| Formula | Symmetry | Functional | Remark | Mixing energy relative to Ge₃Si₃N₈ and Ge₃Sn₃N₈ in the P6̄ structure [meV/atom] |
|---|---|---|---|---|
| ordered Ge₁.₅SnSi₀.₅N₄ | Pm, No. 6 | AM05 | doubtful: it includes the strain energy of another functional's geometry | 51.87 |